Computed values

| compound | space group | theory | result |
|---|---|---|---|
| Mn₂Pd₉Au | P4/mmm | r2SCAN + SOC | anisotropy constant K -0.45 MJ/m³; magnetocrystalline anisotropy (MCA) -0.25 meV per magnetic atom |
| HfZr₃Co₂ | Fmm2 | r2SCAN + SOC | anisotropy constant K 0.066 MJ/m³; magnetocrystalline anisotropy (MCA) 0.023 meV per magnetic atom |
| TaCo₂Ni | I-4m2 | r2SCAN + SOC | anisotropy constant K 0.099 MJ/m³; magnetocrystalline anisotropy (MCA) 0.015 meV per magnetic atom; anisotropy field 0.49 T; magnetic hardness parameter κ 0.69; upper limit of the energy product 51 kJ/m³ |
| V2CrGe6 | C222 | r2SCAN + SOC | anisotropy constant K 0.017 MJ/m³; magnetocrystalline anisotropy (MCA) 0.014 meV per magnetic atom |
| ZrCo₅B₂ | Immm | r2SCAN + SOC | anisotropy constant K 0.65 MJ/m³; magnetocrystalline anisotropy (MCA) 0.069 meV per magnetic atom; anisotropy field 2.0 T; magnetic hardness parameter κ 1.09; upper limit of the energy product 139 kJ/m³ |
| Ni₇Zn₃ | C2/m | r2SCAN + SOC | anisotropy constant K 0.59 MJ/m³; magnetocrystalline anisotropy (MCA) 0.059 meV per magnetic atom; anisotropy field 5.6 T; magnetic hardness parameter κ 3.25; upper limit of the energy product 14 kJ/m³ |
| V₂CrRh | P4/mmm | r2SCAN + SOC | anisotropy constant K 0.036 MJ/m³; magnetocrystalline anisotropy (MCA) 0.0041 meV per magnetic atom |
| pyroxene NaGe₂VO₆ | - | r2SCAN + SOC | anisotropy constant K 0.0002 MJ/m³; magnetocrystalline anisotropy (MCA) 0.0001 meV per magnetic atom |